Formula; Space group; Method; Bulk modulus K [GPa]
Li₂YBO₄; I4̄2m, no. 121; r²SCAN; 165
alpha-gadolinium sesquisulfide; -; r2SCAN+rVV10; 85
cubic Laves phase SmRh₂; -; PBE; 148
LiB₃ (lithium boride); P4/mbm, no. 127; PBE; 113
Li-Os compound LiOs; P6̄m2, no. 187; r²SCAN; 164
PaPbSb (protactinium lead antimonide); P4/nmm, no. 129; r2SCAN+rVV10; 85
Ba₂Al₄GeSi₃; P4mm, no. 99; r²SCAN; 51
Li₂TiVO₄ (lithium titanium vanadium oxide); I4̄m2, no. 119; r²SCAN; 161